DFT results

formula & symmetry & case & theory & remark & result \\
\hline
the third transition state in the aqueous cleavage of the Si-O bond of SiF3-OAs(OH)2 (a cluster model of arsenic-doped oxide) by F⁻ & - & 3 further explicit waters, etchant at 1 mol/L, associative path; at this point: 3 H transfers & ωB97M-V/SMD//B3LYP-D4 & - & Si-O WBO (bond to leaving group) 0.51; charge of the central Si in Knizia's intrinsic atomic orbital scheme 1.93 e; IAO atomic charge on the departing O atom -0.91 e \\
the aqueous cleavage of the Si-Si bond of SiH2F-SiH3 (a cluster model of silicon) by HF & - & 3 further explicit waters, etchant at 1 mol/L, associative path & ωB97M-V/SMD//B3LYP-D4 & this method missed its lab check & electronic energy of the pre-reaction complex with respect to the separated reactants -24.0 kJ/mol; ΔE‡_el (separated reactants → TS1, Si-F bond formation) -20.6 kJ/mol; electronic energy of INT (adduct) relative to infinitely separated reactants -26.2 kJ/mol; electronic energy of the second transition state relative to the separated reactants (Si-Si breaks and H transfer) 37.5 kJ/mol; ΔE_elec of the product complex vs. separated reactants -144.7 kJ/mol \\
Ga2O3 (amorphous) & - & O atom (neighbours Ga at 1.87 Å (which has 4 O), Ga at 1.98 Å (5 O), Ga at 2.10 Å (6 O); 3.21 Å from the defect) at an O vacancy (charge +1; the missing O was bonded to 3 Ga; nearest metals Ga at 1.9 Å, Ga at 2.4 Å, Ga at 3.0 Å, Ga at 3.2 Å and Ga at 3.7 Å) & DFT (r2SCAN) & a learned potential made the glass; this form is never the stable one in HSE06 & s-like net spin within the atom's PAW radius 0.006 electrons; l = 1 projected spin population in the atom's PAW augmentation sphere 0.043 electrons \\
a-Ga-Zn-O (cation ratio Ga:Zn = 1:2) & - & Zn atom (bonded to 4 O; 3.68 Å from the defect) at an O vacancy holding two H (charge 0; as two H on metals; the missing O was bonded to 1 Ga and 3 Zn; nearest metals Zn at 1.6 Å, Ga at 1.9 Å, Zn at 1.9 Å, Zn at 3.0 Å and Zn at 3.2 Å) & HSE06 on r2SCAN geometries & such values missed their lab check; a learned potential made the glass & ⁶⁷Zn C_Q 10.2 MHz \\
amorphous HfO2 with 6.7 OH/nm² & - & HfI4 adsorbed on a full inhibitor layer of acetylacetone (enol) (bound by Hacac + OH* → C5H7O2* + H2O; 3.3 per nm²), 1.19 nm² cell & HSE06-D3(BJ)//r2SCAN+rVV10 & not checked against measurements; one patch of a glass that a learned potential made; the adsorbed precursor has a lower state, perhaps behind a barrier & energy change on adsorption of the intact molecule (negative if bound) -0.82 eV \\
Si–Ge bond cleavage in Si(GeH3)3-GeH3 (a cluster model of SiGe) by HF2⁻ in aqueous solution & - & 3 further explicit waters, etchant at 1 mol/L, associative path & LC-ωPBE-D3(BJ)/SMD//B3LYP-D4 & this method missed its lab check; ωB97M-V's barriers for Ge and SiGe are far above those from measured etch rates & effective activation Gibbs energy at 25 °C (maximum rise above the lowest preceding minimum, reactants included) 124.5 kJ/mol; log₁₀(k_TST/s⁻¹) per bond (25 °C, [etchant] = 1 M) -9.0 \\
α-Al2O3 (0001) (hydroxylated, bridging OH: 15.3 nm⁻²) & - & Al atom (bonded to 3 Cl, and to O of the surface) of intact adsorbed AlCl3, coverage 0.73 per nm² & r2SCAN ΔSCF on r2SCAN+rVV10 geometries & its lab check passed, but had no case like this; its calibration, in a metal, may not carry over & E_B(Al 2p3/2) (adsorbate-free surface E_vac = 0, calibrated to one experimental line) 79.63 eV \\
amorphous In-Ga-Zn oxide (In:Ga:Zn = 4:2:3) & - & O atom (bonded to 2 In, 1 Ga and 1 Zn; 2.77 Å from the defect) at an O vacancy holding two H (charge +2; as one H on metal and a hydroxyl; the missing O was bonded to 3 In; nearest metals In at 2.0 Å, In at 2.2 Å, In at 2.2 Å, Ga at 3.0 Å and Zn at 3.1 Å) & DFT (r2SCAN) & not checked against measurements; a learned potential made the glass; without the cell's charged background, about 0.2 eV higher per unit of positive charge; with the core hole its sign may differ & O 1s BE shift (initial state only) vs. mean O BE of the defect-free film 0.18 eV; ΔE_B(O 1s, initial state) with respect to the same site in the defect-free cell 0.30 eV \\
the reaction cyclo[CH2CH2CH2CH2CH2CH2]* → cyclo[CH2CH2CH2CH2CH2CH]* + H* on Si-terminated C54-TiSi2(111) & - & - & optB88-vdW//rev-vdW-DF2 & the same calculation in rev-vdW-DF2 missed its lab check & transition-state energy relative to the adsorbed reactant 1.55 eV; transition-state level on the energy profile, with the gas-phase reactant as zero 1.01 eV \\
an isolated pair of neutral N and In atoms & - & lowest electronic state found, relative to the separate atoms & scalar-relativistic CCSD(T) & not checked against measurements & interatomic potential energy U(r) at r = 0.45 Å 966.7 eV; interatomic potential energy U(r) at r = 0.5 Å 715.9 eV; interatomic potential energy U(r) at r = 0.6 Å 396.9 eV; interatomic potential energy U(r) at r = 0.7 Å 228.4 eV; interatomic potential energy U(r) at r = 0.8 Å 136.9 eV; interatomic potential energy U(r) at r = 0.9 Å 84.42 eV \\
H/Si(110) (H-capped everywhere but the reacting site) & - & band of the bend of SiH bonded to two Cl and Si (the lower in wavenumber of 2 such; one mode per cell) at the reacting site after the step SiHCl3(g) → SiHCl2* + Cl* (at two bonded surface atoms (bare Si and bare Si)), 1.3 nm² cell & rev-vdW-DF2 & not checked against measurements; the product may have lower forms & I_IR per cell (E ⊥ surface) 52 km/mol \\
amorphous Ga-Zn oxide (Ga:Zn = 1:5) & - & Zn atom (neighbours O at 1.90, 1.93, 1.99 and 2.00 Å; nearest metal Zn at 2.74 Å; 4.1 Å from the defect) at an O vacancy holding one H (charge 0; as H on metal; the missing O was bonded to 1 Ga and 3 Zn; nearest metals Ga at 1.7 Å, Zn at 2.0 Å, Zn at 2.0 Å, Zn at 2.2 Å and Zn at 3.1 Å) & HSE06 on r2SCAN geometries & not checked against measurements; a learned potential made the glass; the isotropic part lacks core polarization; this form is never the stable one in HSE06 & zinc-67 isotropic hyperfine constant 10.5 MHz; smallest-magnitude principal value of the ⁶⁷Zn hyperfine tensor 9.8 MHz; ⁶⁷Zn HFC tensor principal value of intermediate magnitude 10.0 MHz; largest-magnitude principal value of the ⁶⁷Zn hyperfine tensor 11.7 MHz \\
C + Ca system (two neutral atoms in free space) & - & lowest electronic state found & scalar-relativistic r2SCAN & - & highest occupied one-electron energy level at an internuclear separation of 0.1 Å -3.53 eV; highest occupied one-electron energy level at an internuclear separation of 0.125 Å -2.56 eV; highest occupied one-electron energy level at an internuclear separation of 0.15 Å -3.39 eV; highest occupied one-electron energy level at an internuclear separation of 0.2 Å -4.08 eV; highest occupied one-electron energy level at an internuclear separation of 0.25 Å -4.12 eV; highest occupied one-electron energy level at an internuclear separation of 0.3 Å -4.12 eV \\
fluorinated monoclinic ZrO2(-111), with 18.0 F per nm² & - & etch step HBr(g) → Br (on 1 Zr) + H (on 1 O) (HBr splitting its H-Br bond, starting over Zr and O), 1.33 nm² cell & r2SCAN+rVV10 & the surface is metastable, as it has a lower form; so low a frequency is only rough & lower bound for the imaginary wavenumber at the transition state 43 cm^-1 \\
clean Mo(110) & - & B atom (bonded to 3 Cl, and to 3 Mo of the surface) of intact adsorbed BCl3, coverage 0.89 per nm² & RPBE ΔSCF on r2SCAN+rVV10 geometries & its lab check passed, but had no case like this; at best metastable, as a reacted form is lower & B 1s core-level binding energy relative to E_F (calibrated against one experimental peak) 191.97 eV \\
dissociation of adsorbed PF into adsorbed F and adsorbed P on Si-terminated RhSi(011) with the MnP structure (b < a < c setting) & - & - & rev-vdW-DF2 & - & fluorine-phosphorus distance in the activated complex (bond being broken) 1.76 Å; ν‡ (magnitude of the imaginary frequency, fixed slab) 98 cm^-1; net Bader charge on the adsorbate in the activated complex -0.14 e; zero-point energy correction to the forward activation energy -0.02 eV \\
Hf0.5Zr0.5O2 (polar orthorhombic Pca2₁) doped with Ga on 6.25% of the cation sublattice and charge-balanced by vacancies on 1.56% of O sites & - & (001) film at +2% biaxial strain, one quasi-random Hf15Zr15Ga2O63 cell, single domain, axis 1 the long one and 3 along the polarization as counted from fluorite & r2SCAN+rVV10 & not checked against measurements & elastic constant C44 74 GPa; elastic constant C55 47 GPa; elastic constant C66 83 GPa \\
a-In-Zn-O (cation ratio In:Zn = 5:1) & - & In atom (neighbours O at 2.05, 2.14, 2.20, 2.26 and 2.32 Å; nearest metal In at 3.29 Å; 3.48 Å from the defect) at an O vacancy (charge +1; the missing O was bonded to 3 In; nearest metals In at 2.3 Å, In at 2.4 Å, In at 2.8 Å, In at 3.0 Å and In at 3.2 Å) & LAK on r2SCAN geometries & a learned potential made the glass; it may ionize in a larger cell; this form is never the stable one in HSE06 & s-like net spin within the atom's PAW radius 0.005 electrons; l = 1 projected spin population in the atom's PAW augmentation sphere -0.001 electrons; atomic d spin population ρ_d within the PAW radius 0.000 electrons \\
HfSiO4 & I4_1/amd & (V_O + V_O) complex, charge -1, spin 1/2, about C1 symmetry, nucleus: Si with 3 O at 1.68 to 1.70 Å, 2.75 Å from the atom with the most spin & hybrid DFT (HSE06) & this charge is never the stable one; the isotropic part lacks core polarization & ²⁹Si isotropic hf coupling (A_xx + A_yy + A_zz)/3 -6.03 MHz; ²⁹Si dipolar hyperfine coupling T (A∥ = a_iso + 2T) -6.30 MHz \\
VO2Cl2(OH)²⁻ (aq) & - & trigonal bipyramidal, singlet & ωB97M-V/SMD//B3LYP-D4 with no outer waters & - & highest occupied molecular orbital (HOMO) energy -9.473 eV; LUMO energy (may be a diffuse state) 0.304 eV; continuum solvation energy -800.8 kJ/mol; dipole moment (origin at the center of mass) 1.80 D \\
HCO adsorbed on the Al/Sc-terminated Al3Sc(111) surface & - & - & optB88-vdW//rev-vdW-DF2 & the same calculation in rev-vdW-DF2 missed its lab check & formation energy referenced to gas-phase CH4, H2O and H2 0.82 eV \\
ZrO2 (polar orthorhombic Pca2₁) doped with Sc on 6.25% of the cation sublattice and charge-balanced by vacancies on 1.56% of O sites & - & (001) film at -1% biaxial strain, one quasi-random Zr30Sc2O63 cell, uniform polarization reversal with the polar and spacer layers swapping roles & DFT-LDA & the same calculation in r2SCAN+rVV10 missed its lab check; real films switch at far lower fields & intrinsic switching field from the maximum slope of the energy path, forward 8.7 MV/cm; intrinsic E_c from the steepest slope of the path (backward) 7.3 MV/cm \\
SiO2(101) (α-cristobalite) with a trimethylsilyl (TMS) coverage of 2.4 nm⁻², bound through O, and an OH coverage of 2.4 nm⁻² & - & etch step (*O)Si(CH3)3 + COF2(g) → (*O)SiF(CH3)2 + CH3(COF)(g) (COF2 replacing CH3), 1.63 nm² cell & rev-vdW-DF2//r2SCAN+rVV10 & not checked against measurements; a better way to the gas may need less & energy change on desorption of the gaseous product 0.57 eV \\
GaAs & F-43m & As vacancy at the intrinsic stacking fault on (111), charge +1, relative to its site in the bulk on the polar fault's lower-energy side & HSE06 on r2SCAN geometries (VASP) & not checked against measurements; uncertain by about 0.005 eV from the potential step across the fault & segregation energy E_seg (negative if favourable) in locally hexagonal stacking, 0.4 Å from the fault centre on the anion-face side -0.083 eV; segregation energy in a hexagonally stacked layer 2.9 Å from the fault centre towards the cation face 0.045 eV \\